Crystal & Case & Theory & Remark & Result \\
\hline
GaN with an amorphous P$_{2}$Zr$_{2}$O$_{9}$ overlayer & - & r2SCAN with hybrid band edges & a learned potential made the glass; this method failed a lab check: barrier for electrons & conduction band discontinuity (barrier for electrons) 2.866 eV \\
orthorhombic Cs$_{2}$P$_{3}$ (100) contacted by hexagonal MoC (10-10) & - & r2SCAN+rVV10 with HSE06 band edges & this method failed a lab check: a barrier's change between two metals on one substrate & Φ$_{Bn}$ 0.61 eV; Φ$_{Bp}$ 0.78 eV \\
AlN (10-10) contacted by NiSi$_{2}$ & - & r2SCAN with HSE06 band edges & this method failed its lab check & Φ$_{Bn}$ 2.31 eV; Φ$_{Bp}$ 3.30 eV \\
6H-SiC (000-1) contacted by PdSn$_{3}$ & - & r2SCAN with HSE06 band edges & this method failed its lab check & Φ$_{Bn}$ 2.36 eV; Φ$_{Bp}$ 0.55 eV \\
VNi3 on AlGaAs2(110) & - & r2SCAN with HSE06 band edges & this method failed its lab check & Φ$_{Bn}$ 0.77 eV; Φ$_{Bp}$ 0.97 eV \\
3C-SiC (110) contacted by V$_{3}$Si & - & r2SCAN with HSE06 band edges & this method failed its lab check & Φ$_{Bn}$ 0.61 eV; Φ$_{Bp}$ 1.61 eV \\
CoSi$_{2}$(111) contact to Si(111) in the type-A epitaxial orientation, with aluminum substituted for silicon at the interface & 1.95 × 10¹⁴ atoms per square centimeter & hybrid DFT (HSE06) & an idealized interface; the same calculation in r2SCAN failed its lab check & n-type Schottky barrier height 0.32 eV; φ$_{B}$,p 0.84 eV \\
amorphous Sc0.9Al0.1O1.5 on monolayer MoS2 & - & r2SCAN with hybrid band edges & a learned potential made the glass; this method failed its lab check & conduction band discontinuity (barrier for electrons) 2.825 eV; valence band discontinuity (barrier for holes) 1.046 eV \\